Relaxed structures from a DFT study of NiCp2 adsorbed on Ni/Si-terminated NiSi(111) precovered with 2.6 N(CH3)2 per nm²

They can include metastable forms and reference structures, such as a clean host or a free molecule. Learned potentials proposed many of the starting structures, and made any amorphous part.

A slab (C8H24N4Ni56Si64), relaxed in rev-vdW-DF2 with the first 68 atoms held:
156
Lattice="12.7812 0 0 -2.3901 12.0786 0 0 0 25" pbc="T T F"
Si 12.391 1.375 6
Si 5.402 4.395 6
Si 11.195 7.415 6
Si 4.207 10.434 6
Ni 7.761 0.351 6.214
Ni 0.773 3.371 6.214
Ni 6.566 6.391 6.214
Ni -0.422 9.41 6.214
Si 2.795 2.331 6.349
Si 8.588 5.351 6.349
Si 1.6 8.37 6.349
Si 7.393 11.39 6.349
Si 8.068 2.721 6.425
Si 1.08 5.741 6.425
Si 6.873 8.76 6.425
Si -0.115 11.78 6.425
Ni 10.09 1.681 6.56
Ni 3.102 4.701 6.56
Ni 8.895 7.721 6.56
Ni 1.907 10.74 6.56
Si 5.46 0.657 6.774
Si 11.253 3.677 6.774
Si 4.265 6.697 6.774
Si 10.058 9.716 6.774
Ni 4.741 2.824 7.511
Ni 10.534 5.844 7.511
Ni 3.546 8.863 7.511
Ni 9.339 11.883 7.511
Ni 1.213 1.257 7.78
Ni 7.007 4.277 7.78
Ni 0.018 7.296 7.78
Ni 5.811 10.316 7.78
Si 7.483 0.404 8.517
Si 0.494 3.424 8.517
Si 6.288 6.443 8.517
Si -0.701 9.463 8.517
Ni 8.646 2.4 8.731
Ni 1.658 5.42 8.731
Ni 7.451 8.439 8.731
Ni 0.463 11.459 8.731
Si 10.668 1.36 8.866
Si 3.16 1.75 8.942
Si 3.68 4.379 8.866
Si 8.953 4.77 8.942
Si 9.473 7.399 8.866
Si 1.965 7.789 8.942
Si 2.485 10.419 8.866
Si 7.758 10.809 8.942
Ni 5.182 0.71 9.077
Ni 10.975 3.73 9.077
Ni 3.987 6.749 9.077
Ni 9.78 9.769 9.077
Si 6.345 2.706 9.291
Si -0.643 5.725 9.291
Si 5.15 8.745 9.291
Si -1.838 11.765 9.291
Ni -0.167 1.853 10.028
Ni 5.627 4.873 10.028
Ni -1.362 7.892 10.028
Ni 4.432 10.912 10.028
Ni 9.087 0.286 10.296
Ni 2.099 3.305 10.296
Ni 7.892 6.325 10.296
Ni 0.903 9.345 10.296
Si 8.368 2.453 11.033
Si 1.38 5.472 11.033
Si 7.173 8.492 11.033
Si 0.185 11.512 11.033
Ni 3.724 1.441 11.252
Ni 9.517 4.461 11.252
Ni 2.529 7.48 11.252
Ni 8.322 10.5 11.252
Si 5.744 0.367 11.428
Si 11.537 3.387 11.428
Si 4.549 6.406 11.428
Si 10.342 9.426 11.428
Si 11.023 0.787 11.476
Si 4.034 3.807 11.476
Si 9.828 6.826 11.476
Si 2.839 9.846 11.476
Ni 6.053 2.737 11.576
Ni -0.935 5.757 11.576
Ni 4.858 8.777 11.576
Ni -2.13 11.796 11.576
Si 1.436 1.714 11.757
Si 7.229 4.734 11.757
Si 0.241 7.753 11.757
Si 6.034 10.773 11.757
Ni 7.69 0.885 12.579
Ni 0.702 3.905 12.579
Ni 6.495 6.924 12.579
Ni -0.493 9.944 12.579
Ni 9.926 2.342 12.853
Ni 2.938 5.361 12.853
Ni 8.731 8.381 12.853
Ni 1.743 11.4 12.853
Si 3.37 1.39 13.629
Si 9.163 4.41 13.63
Si 2.176 7.429 13.629
Si 7.968 10.449 13.63
Ni 11.49 0.448 13.693
Ni 4.502 3.467 13.693
Ni 10.295 6.487 13.693
Ni 3.307 9.507 13.693
Ni 1.038 1.602 13.927
Si 6.432 2.34 13.947
Ni 6.831 4.622 13.927
Si -0.557 5.359 13.947
Ni -0.157 7.641 13.926
Si 5.237 8.379 13.947
Ni 5.636 10.661 13.927
Si -1.752 11.399 13.947
Si 11.881 2.818 13.989
Si 4.893 5.838 13.989
Si 10.686 8.857 13.988
Si 3.698 11.877 13.988
Si 9.261 0.606 14.31
Si 2.273 3.625 14.31
Si 8.066 6.645 14.31
Si 1.078 9.664 14.309
N 9.025 0.912 16.006
H 9.628 2.932 15.954
N 2.037 3.929 16.006
H 2.622 5.955 15.952
N 7.83 6.951 16.006
H 8.438 8.97 15.954
N 0.842 9.969 16.006
H 1.442 11.99 15.954
H 1.499 1.926 16.399
H 7.268 4.954 16.398
H 0.289 7.969 16.397
H 6.077 10.992 16.398
C 9.344 2.157 16.679
C 2.348 5.177 16.678
C 8.15 8.196 16.679
C 1.161 11.214 16.68
C 1.668 2.874 16.935
C 7.443 5.9 16.934
C 0.464 8.915 16.934
C 6.254 11.938 16.934
H 7.277 8.568 17.248
H 8.471 2.526 17.251
H 1.473 5.538 17.253
H 0.289 11.581 17.253
H 10.185 2.022 17.389
H 3.192 5.051 17.385
H 8.989 8.059 17.391
H 2.004 11.08 17.387
H 7.71 0.121 17.469
H 0.734 3.128 17.472
H 6.508 6.164 17.464
H -0.469 9.175 17.47
H 2.465 2.714 17.688
H 8.234 5.733 17.692
H 1.259 8.749 17.688
H 7.047 11.771 17.689

A slab (C8H24N4Ni56Si64), relaxed in rev-vdW-DF2 with the first 68 atoms held:
156
Lattice="12.7812 0 0 -2.3901 12.0786 0 0 0 25" pbc="T T F"
Si 12.391 1.375 6
Si 5.402 4.395 6
Si 11.195 7.415 6
Si 4.207 10.434 6
Ni 7.761 0.351 6.214
Ni 0.773 3.371 6.214
Ni 6.566 6.391 6.214
Ni -0.422 9.41 6.214
Si 2.795 2.331 6.349
Si 8.588 5.351 6.349
Si 1.6 8.37 6.349
Si 7.393 11.39 6.349
Si 8.068 2.721 6.425
Si 1.08 5.741 6.425
Si 6.873 8.76 6.425
Si -0.115 11.78 6.425
Ni 10.09 1.681 6.56
Ni 3.102 4.701 6.56
Ni 8.895 7.721 6.56
Ni 1.907 10.74 6.56
Si 5.46 0.657 6.774
Si 11.253 3.677 6.774
Si 4.265 6.697 6.774
Si 10.058 9.716 6.774
Ni 4.741 2.824 7.511
Ni 10.534 5.844 7.511
Ni 3.546 8.863 7.511
Ni 9.339 11.883 7.511
Ni 1.213 1.257 7.78
Ni 7.007 4.277 7.78
Ni 0.018 7.296 7.78
Ni 5.811 10.316 7.78
Si 7.483 0.404 8.517
Si 0.494 3.424 8.517
Si 6.288 6.443 8.517
Si -0.701 9.463 8.517
Ni 8.646 2.4 8.731
Ni 1.658 5.42 8.731
Ni 7.451 8.439 8.731
Ni 0.463 11.459 8.731
Si 10.668 1.36 8.866
Si 3.16 1.75 8.942
Si 3.68 4.379 8.866
Si 8.953 4.77 8.942
Si 9.473 7.399 8.866
Si 1.965 7.789 8.942
Si 2.485 10.419 8.866
Si 7.758 10.809 8.942
Ni 5.182 0.71 9.077
Ni 10.975 3.73 9.077
Ni 3.987 6.749 9.077
Ni 9.78 9.769 9.077
Si 6.345 2.706 9.291
Si -0.643 5.725 9.291
Si 5.15 8.745 9.291
Si -1.838 11.765 9.291
Ni -0.167 1.853 10.028
Ni 5.627 4.873 10.028
Ni -1.362 7.892 10.028
Ni 4.432 10.912 10.028
Ni 9.087 0.286 10.296
Ni 2.099 3.305 10.296
Ni 7.892 6.325 10.296
Ni 0.903 9.345 10.296
Si 8.368 2.453 11.033
Si 1.38 5.472 11.033
Si 7.173 8.492 11.033
Si 0.185 11.512 11.033
Ni 3.723 1.441 11.252
Ni 9.517 4.461 11.252
Ni 2.528 7.48 11.252
Ni 8.322 10.5 11.252
Si 5.744 0.367 11.427
Si 11.537 3.387 11.427
Si 4.549 6.407 11.427
Si 10.342 9.426 11.427
Si 11.023 0.787 11.475
Si 4.035 3.807 11.476
Si 9.828 6.826 11.476
Si 2.839 9.846 11.476
Ni 6.054 2.737 11.576
Ni -0.935 5.757 11.576
Ni 4.858 8.777 11.576
Ni -2.13 11.796 11.576
Si 1.436 1.714 11.758
Si 7.229 4.734 11.757
Si 0.241 7.754 11.758
Si 6.035 10.773 11.757
Ni 7.69 0.885 12.579
Ni 0.702 3.905 12.579
Ni 6.495 6.924 12.579
Ni -0.493 9.944 12.579
Ni 9.926 2.342 12.853
Ni 2.938 5.361 12.852
Ni 8.731 8.381 12.852
Ni 1.743 11.401 12.853
Si 3.37 1.39 13.631
Si 9.164 4.409 13.63
Si 2.175 7.429 13.63
Si 7.969 10.449 13.63
Ni 11.49 0.448 13.693
Ni 4.502 3.467 13.693
Ni 10.295 6.487 13.693
Ni 3.306 9.507 13.693
Ni 1.039 1.603 13.927
Si 6.432 2.34 13.947
Ni 6.832 4.622 13.927
Si -0.556 5.36 13.947
Ni -0.157 7.642 13.927
Si 5.236 8.379 13.947
Ni 5.637 10.661 13.927
Si -1.751 11.399 13.947
Si 11.881 2.818 13.987
Si 4.893 5.837 13.987
Si 10.686 8.857 13.987
Si 3.698 11.877 13.987
Si 9.262 0.606 14.31
Si 2.273 3.626 14.311
Si 8.066 6.645 14.31
Si 1.078 9.665 14.311
N 9.027 0.912 16.006
H 9.649 2.926 15.956
N 2.036 3.935 16.006
H 2.674 5.945 15.956
N 7.829 6.952 16.006
H 8.451 8.967 15.955
N 0.841 9.974 16.006
H 1.478 11.984 15.957
H 1.451 1.945 16.398
H 7.259 4.958 16.398
H 0.253 7.984 16.397
H 6.064 10.996 16.396
C 9.354 2.155 16.68
C 2.369 5.177 16.68
C 8.15 8.197 16.679
C 1.174 11.215 16.68
C 1.631 2.891 16.933
C 7.431 5.905 16.933
C 0.436 8.929 16.933
C 6.244 11.941 16.933
H 8.48 2.533 17.246
H 1.496 5.562 17.241
H 7.272 8.577 17.236
H 0.301 11.601 17.241
H 10.188 2.013 17.395
H 3.2 5.029 17.399
H 8.979 8.057 17.401
H 2.004 11.068 17.399
H 7.699 0.131 17.463
H 0.694 3.165 17.456
H 6.492 6.172 17.454
H -0.5 9.205 17.457
H 2.414 2.718 17.698
H 8.214 5.738 17.699
H 1.22 8.754 17.696
H 7.033 11.77 17.692

A slab (C8H24N4Ni56Si64), relaxed in rev-vdW-DF2 with the first 68 atoms held:
156
Lattice="12.7812 0 0 -2.3901 12.0786 0 0 0 25" pbc="T T F"
Si 12.391 1.375 6
Si 5.402 4.395 6
Si 11.195 7.415 6
Si 4.207 10.434 6
Ni 7.761 0.351 6.214
Ni 0.773 3.371 6.214
Ni 6.566 6.391 6.214
Ni -0.422 9.41 6.214
Si 2.795 2.331 6.349
Si 8.588 5.351 6.349
Si 1.6 8.37 6.349
Si 7.393 11.39 6.349
Si 8.068 2.721 6.425
Si 1.08 5.741 6.425
Si 6.873 8.76 6.425
Si -0.115 11.78 6.425
Ni 10.09 1.681 6.56
Ni 3.102 4.701 6.56
Ni 8.895 7.721 6.56
Ni 1.907 10.74 6.56
Si 5.46 0.657 6.774
Si 11.253 3.677 6.774
Si 4.265 6.697 6.774
Si 10.058 9.716 6.774
Ni 4.741 2.824 7.511
Ni 10.534 5.844 7.511
Ni 3.546 8.863 7.511
Ni 9.339 11.883 7.511
Ni 1.213 1.257 7.78
Ni 7.007 4.277 7.78
Ni 0.018 7.296 7.78
Ni 5.811 10.316 7.78
Si 7.483 0.404 8.517
Si 0.494 3.424 8.517
Si 6.288 6.443 8.517
Si -0.701 9.463 8.517
Ni 8.646 2.4 8.731
Ni 1.658 5.42 8.731
Ni 7.451 8.439 8.731
Ni 0.463 11.459 8.731
Si 10.668 1.36 8.866
Si 3.16 1.75 8.942
Si 3.68 4.379 8.866
Si 8.953 4.77 8.942
Si 9.473 7.399 8.866
Si 1.965 7.789 8.942
Si 2.485 10.419 8.866
Si 7.758 10.809 8.942
Ni 5.182 0.71 9.077
Ni 10.975 3.73 9.077
Ni 3.987 6.749 9.077
Ni 9.78 9.769 9.077
Si 6.345 2.706 9.291
Si -0.643 5.725 9.291
Si 5.15 8.745 9.291
Si -1.838 11.765 9.291
Ni -0.167 1.853 10.028
Ni 5.627 4.873 10.028
Ni -1.362 7.892 10.028
Ni 4.432 10.912 10.028
Ni 9.087 0.286 10.296
Ni 2.099 3.305 10.296
Ni 7.892 6.325 10.296
Ni 0.903 9.345 10.296
Si 8.368 2.453 11.033
Si 1.38 5.472 11.033
Si 7.173 8.492 11.033
Si 0.185 11.512 11.033
Ni 3.724 1.441 11.252
Ni 9.517 4.461 11.252
Ni 2.529 7.48 11.252
Ni 8.322 10.5 11.252
Si 5.744 0.367 11.427
Si 11.537 3.387 11.427
Si 4.549 6.407 11.428
Si 10.342 9.426 11.427
Si 11.023 0.787 11.476
Si 4.035 3.807 11.476
Si 9.828 6.826 11.475
Si 2.84 9.846 11.476
Ni 6.053 2.737 11.576
Ni -0.935 5.757 11.576
Ni 4.859 8.777 11.576
Ni -2.13 11.796 11.576
Si 1.437 1.714 11.757
Si 7.229 4.734 11.758
Si 0.241 7.754 11.758
Si 6.035 10.773 11.758
Ni 7.691 0.885 12.579
Ni 0.703 3.905 12.579
Ni 6.495 6.925 12.58
Ni -0.492 9.944 12.579
Ni 9.926 2.342 12.853
Ni 2.938 5.362 12.853
Ni 8.731 8.381 12.852
Ni 1.743 11.401 12.853
Si 3.371 1.39 13.63
Si 9.164 4.41 13.63
Si 2.176 7.429 13.63
Si 7.969 10.449 13.63
Ni 11.49 0.448 13.693
Ni 4.502 3.468 13.693
Ni 10.296 6.487 13.692
Ni 3.307 9.507 13.693
Ni 1.039 1.603 13.927
Si 6.433 2.341 13.947
Ni 6.832 4.623 13.928
Si -0.556 5.36 13.947
Ni -0.156 7.642 13.927
Si 5.237 8.38 13.947
Ni 5.637 10.662 13.927
Si -1.751 11.399 13.947
Si 11.882 2.818 13.987
Si 4.893 5.838 13.988
Si 10.687 8.857 13.987
Si 3.698 11.877 13.987
Si 9.262 0.607 14.311
Si 2.274 3.626 14.31
Si 8.068 6.646 14.31
Si 1.079 9.665 14.311
N 9.025 0.915 16.006
H 9.664 2.925 15.957
N 2.04 3.932 16.006
H 2.657 5.947 15.955
N 7.834 6.954 16.006
H 8.456 8.968 15.954
N 0.843 9.973 16.006
H 1.467 11.986 15.956
H 1.473 1.936 16.398
H 7.265 4.959 16.4
H 0.272 7.978 16.398
H 6.051 11.003 16.397
C 9.355 2.157 16.68
C 2.36 5.176 16.68
C 8.158 8.198 16.679
C 1.165 11.217 16.68
C 1.648 2.882 16.934
C 7.442 5.906 16.935
C 0.446 8.925 16.934
C 6.229 11.949 16.933
H 8.48 2.544 17.237
H 1.484 5.554 17.241
H 7.283 8.578 17.241
H 0.288 11.598 17.238
H 10.183 2.01 17.403
H 3.193 5.037 17.398
H 8.991 8.058 17.396
H 1.995 11.076 17.401
H 7.679 0.144 17.452
H 0.711 3.148 17.461
H 6.505 6.173 17.462
H -0.493 9.193 17.456
H 2.436 2.715 17.695
H 8.229 5.738 17.696
H 1.23 8.757 17.698
H 7.009 11.778 17.7

A slab (C18H34N4Ni57Si64), relaxed in rev-vdW-DF2 with the first 68 atoms held:
177
Lattice="12.7812 0 0 -2.3901 12.0786 0 0 0 30" pbc="T T F"
Si 12.391 1.375 6
Si 5.402 4.395 6
Si 11.195 7.415 6
Si 4.207 10.434 6
Ni 7.761 0.351 6.214
Ni 0.773 3.371 6.214
Ni 6.566 6.391 6.214
Ni -0.422 9.41 6.214
Si 2.795 2.331 6.349
Si 8.588 5.351 6.349
Si 1.6 8.37 6.349
Si 7.393 11.39 6.349
Si 8.068 2.721 6.425
Si 1.08 5.741 6.425
Si 6.873 8.76 6.425
Si -0.115 11.78 6.425
Ni 10.09 1.681 6.56
Ni 3.102 4.701 6.56
Ni 8.895 7.721 6.56
Ni 1.907 10.74 6.56
Si 5.46 0.657 6.774
Si 11.253 3.677 6.774
Si 4.265 6.697 6.774
Si 10.058 9.716 6.774
Ni 4.741 2.824 7.511
Ni 10.534 5.844 7.511
Ni 3.546 8.863 7.511
Ni 9.339 11.883 7.511
Ni 1.213 1.257 7.78
Ni 7.007 4.277 7.78
Ni 0.018 7.296 7.78
Ni 5.811 10.316 7.78
Si 7.483 0.404 8.517
Si 0.494 3.424 8.517
Si 6.288 6.443 8.517
Si -0.701 9.463 8.517
Ni 8.646 2.4 8.731
Ni 1.658 5.42 8.731
Ni 7.451 8.439 8.731
Ni 0.463 11.459 8.731
Si 10.668 1.36 8.866
Si 3.16 1.75 8.942
Si 3.68 4.379 8.866
Si 8.953 4.77 8.942
Si 9.473 7.399 8.866
Si 1.965 7.789 8.942
Si 2.485 10.419 8.866
Si 7.758 10.809 8.942
Ni 5.182 0.71 9.077
Ni 10.975 3.73 9.077
Ni 3.987 6.749 9.077
Ni 9.78 9.769 9.077
Si 6.345 2.706 9.291
Si -0.643 5.725 9.291
Si 5.15 8.745 9.291
Si -1.838 11.765 9.291
Ni -0.167 1.853 10.028
Ni 5.627 4.873 10.028
Ni -1.362 7.892 10.028
Ni 4.432 10.912 10.028
Ni 9.087 0.286 10.296
Ni 2.099 3.305 10.296
Ni 7.892 6.325 10.296
Ni 0.903 9.345 10.296
Si 8.368 2.453 11.033
Si 1.38 5.472 11.033
Si 7.173 8.492 11.033
Si 0.185 11.512 11.033
Ni 9.541 4.446 11.217
Ni 2.531 7.488 11.239
Ni 3.724 1.45 11.275
Ni 8.331 10.491 11.252
Si 5.747 0.358 11.437
Si 11.569 3.384 11.424
Si 4.039 3.812 11.421
Si 4.534 6.412 11.431
Si 11.037 0.772 11.467
Si 9.826 6.836 11.463
Si 10.354 9.418 11.456
Si 2.845 9.837 11.46
Ni -2.129 11.765 11.545
Ni 6.066 2.724 11.567
Ni -0.934 5.752 11.563
Ni 4.877 8.771 11.582
Si 7.249 4.729 11.74
Si 6.045 10.782 11.733
Si 1.417 1.719 11.777
Si 0.249 7.762 11.769
Ni 7.692 0.893 12.57
Ni 0.717 3.929 12.63
Ni 6.415 6.933 12.65
Ni -0.547 9.951 12.739
Ni 9.945 2.314 12.831
Ni 2.95 5.346 12.836
Ni 1.75 11.391 12.839
Ni 8.753 8.394 12.89
Si 3.343 1.349 13.638
Ni 4.529 3.391 13.596
Si 9.2 4.329 13.596
Si 2.194 7.419 13.613
Ni 3.385 9.495 13.639
Si 7.976 10.456 13.63
Ni 11.514 0.462 13.691
Ni 10.297 6.438 13.662
Si -1.65 11.57 13.85
Ni 6.861 4.555 13.901
Si -0.523 5.401 13.913
Ni -0.163 7.647 13.919
Ni 5.657 10.772 13.888
Ni 1.052 1.707 13.961
Si 6.446 2.304 13.96
Si 11.869 2.839 13.982
Si 5.476 8.551 14.021
Si 3.682 11.872 14.031
Si 4.855 5.66 14.069
Si 8.115 6.494 14.108
Si 9.282 0.627 14.314
Si 2.381 3.649 14.312
Si 10.583 8.733 14.292
Si 1.171 9.621 14.292
C 4.769 6.424 15.882
C 5.337 7.865 15.867
N 9.07 0.94 16.017
H 9.79 2.923 15.979
N 2.289 3.867 16.045
H 1.146 5.64 16.03
N 10.353 8.943 16.023
N 1.1 9.845 16.027
H 8.954 10.529 16.039
H -0.019 11.637 15.983
H 3.714 6.373 16.189
H 4.636 8.6 16.293
H 3.593 2.254 16.434
H -1.147 7.312 16.429
H 6.06 11.042 16.417
H 2.208 8.1 16.451
C 0.674 11.09 16.639
C 9.357 2.197 16.682
C 1.443 4.834 16.718
C 6.606 7.766 16.66
H 7.318 8.591 16.712
C 9.654 10.011 16.709
C 5.705 5.692 16.805
H 1.541 11.756 16.847
C 6.956 6.392 16.893
C 1.903 9.04 16.933
C 6.183 12.006 16.935
C 2.898 2.918 16.967
H 5.612 4.617 16.979
C 11.09 8.105 16.962
H 8.436 2.643 17.108
H 0.521 4.37 17.125
H 7.939 5.983 17.13
H 10.349 10.777 17.11
H 2.819 9.579 17.252
H 7.585 0.21 17.352
H 10.079 2.046 17.508
H 2.136 2.295 17.474
H -0.959 8.695 17.545
H 1.991 5.29 17.566
H 9.083 9.603 17.567
H 0.163 10.894 17.6
H 3.468 3.461 17.745
H 10.39 7.629 17.677
H 1.325 8.792 17.844
H 6.885 11.868 17.781
Ni 5.864 6.973 18.356
H 3.172 7.25 19.276
H 4.78 9.431 19.292
C 4.209 7.286 19.601
C 5.052 8.428 19.614
C 4.986 6.173 20.079
C 6.338 8.03 20.132
H 4.632 5.149 20.179
H 7.195 8.687 20.265
C 6.282 6.648 20.448
H 7.092 6.047 20.852

A slab (C18H34N4Ni57Si64), relaxed in rev-vdW-DF2 with the first 68 atoms held:
177
Lattice="12.7812 0 0 -2.3901 12.0786 0 0 0 30" pbc="T T F"
Si 12.391 1.375 6
Si 5.402 4.395 6
Si 11.195 7.415 6
Si 4.207 10.434 6
Ni 7.761 0.351 6.214
Ni 0.773 3.371 6.214
Ni 6.566 6.391 6.214
Ni -0.422 9.41 6.214
Si 2.795 2.331 6.349
Si 8.588 5.351 6.349
Si 1.6 8.37 6.349
Si 7.393 11.39 6.349
Si 8.068 2.721 6.425
Si 1.08 5.741 6.425
Si 6.873 8.76 6.425
Si -0.115 11.78 6.425
Ni 10.09 1.681 6.56
Ni 3.102 4.701 6.56
Ni 8.895 7.721 6.56
Ni 1.907 10.74 6.56
Si 5.46 0.657 6.774
Si 11.253 3.677 6.774
Si 4.265 6.697 6.774
Si 10.058 9.716 6.774
Ni 4.741 2.824 7.511
Ni 10.534 5.844 7.511
Ni 3.546 8.863 7.511
Ni 9.339 11.883 7.511
Ni 1.213 1.257 7.78
Ni 7.007 4.277 7.78
Ni 0.018 7.296 7.78
Ni 5.811 10.316 7.78
Si 7.483 0.404 8.517
Si 0.494 3.424 8.517
Si 6.288 6.443 8.517
Si -0.701 9.463 8.517
Ni 8.646 2.4 8.731
Ni 1.658 5.42 8.731
Ni 7.451 8.439 8.731
Ni 0.463 11.459 8.731
Si 10.668 1.36 8.866
Si 3.16 1.75 8.942
Si 3.68 4.379 8.866
Si 8.953 4.77 8.942
Si 9.473 7.399 8.866
Si 1.965 7.789 8.942
Si 2.485 10.419 8.866
Si 7.758 10.809 8.942
Ni 5.182 0.71 9.077
Ni 10.975 3.73 9.077
Ni 3.987 6.749 9.077
Ni 9.78 9.769 9.077
Si 6.345 2.706 9.291
Si -0.643 5.725 9.291
Si 5.15 8.745 9.291
Si -1.838 11.765 9.291
Ni -0.167 1.853 10.028
Ni 5.627 4.873 10.028
Ni -1.362 7.892 10.028
Ni 4.432 10.912 10.028
Ni 9.087 0.286 10.296
Ni 2.099 3.305 10.296
Ni 7.892 6.325 10.296
Ni 0.903 9.345 10.296
Si 8.368 2.453 11.033
Si 1.38 5.472 11.033
Si 7.173 8.492 11.033
Si 0.185 11.512 11.033
Ni 9.529 4.459 11.197
Ni 3.756 1.44 11.291
Ni 2.537 7.484 11.257
Ni 8.327 10.497 11.251
Si 11.53 3.383 11.429
Si 4.066 3.788 11.392
Si 4.54 6.426 11.375
Si 10.358 9.434 11.424
Si 5.787 0.369 11.465
Si 11.012 0.8 11.473
Si 9.832 6.824 11.472
Si 2.862 9.823 11.486
Ni 6.107 2.735 11.624
Ni -0.935 5.765 11.591
Ni 4.891 8.774 11.587
Ni -2.134 11.801 11.579
Si 1.444 1.708 11.748
Si 6.025 10.808 11.747
Si 7.245 4.742 11.759
Si 0.256 7.749 11.758
Ni 0.689 3.887 12.564
Ni 6.453 6.935 12.604
Ni -0.475 9.926 12.58
Ni 7.684 0.957 12.733
Ni 2.899 5.268 12.801
Ni 8.73 8.39 12.829
Ni 1.754 11.335 12.85
Ni 9.915 2.361 12.886
Si 9.255 4.491 13.527
Si 3.296 1.275 13.636
Ni 4.448 3.322 13.561
Si 2.244 7.392 13.634
Si 7.952 10.424 13.621
Ni 11.472 0.425 13.671
Ni 10.312 6.534 13.715
Ni 3.402 9.428 13.726
Si 4.837 5.679 13.794
Ni 0.999 1.569 13.911
Ni 6.824 4.626 13.942
Ni -0.121 7.627 13.929
Ni 5.628 10.702 13.889
Si -1.77 11.373 13.943
Si 11.878 2.832 13.995
Si -0.547 5.358 13.959
Si 10.705 8.86 13.998
Si 3.662 11.826 14.016
Si 5.473 8.433 14.11
Si 6.358 2.26 14.166
Si 8.074 6.652 14.248
Si 2.262 3.548 14.288
Si 1.136 9.618 14.313
Si 9.305 0.541 14.385
N 6.876 3.394 15.599
H 8.985 3.136 15.696
H 2.724 5.882 15.923
C 6.104 7.904 15.941
N 2.102 3.869 15.997
C 7.453 7.14 16.022
N 0.887 9.935 16.009
H 1.526 11.944 15.97
N 9.234 0.662 16.137
H 4.804 3.508 16.096
H 11.31 1.028 16.283
C 8.159 3.506 16.314
H 5.26 7.314 16.336
H 1.544 1.88 16.427
H 0.286 7.949 16.394
H 4.854 12.07 16.393
C 5.786 3.592 16.583
H 8.356 4.558 16.575
C 2.333 5.148 16.641
H 7.335 6.194 16.57
C 6.371 9.16 16.709
C 1.215 11.173 16.689
C 8.358 8.102 16.759
C 7.783 9.412 16.777
H 5.605 9.931 16.767
H 8.302 10.367 16.846
C 10.412 1.01 16.919
C 1.646 2.853 16.932
H 9.43 7.91 16.857
C 0.471 8.892 16.933
C 8.1 0.346 16.988
H 5.867 4.594 17.041
H 1.398 5.556 17.073
H 0.339 11.559 17.246
H 8.134 2.94 17.257
H 10.312 2.006 17.396
H 5.856 2.833 17.385
H 0.658 3.115 17.363
H 2.04 11.024 17.416
H 3.067 5.043 17.466
H -0.466 9.173 17.454
H 7.764 1.214 17.583
H 10.572 0.273 17.729
H 1.249 8.711 17.702
H 5.983 11.64 17.717
H 2.365 2.744 17.769
Ni 7.258 8.523 18.388
H 6.892 5.969 19.613
H 4.832 7.731 19.617
C 6.952 7.033 19.825
C 5.874 7.958 19.829
C 8.149 7.769 20.134
H 9.151 7.351 20.192
C 6.399 9.256 20.182
H 5.814 10.168 20.276
C 7.793 9.126 20.402
H 8.479 9.923 20.674
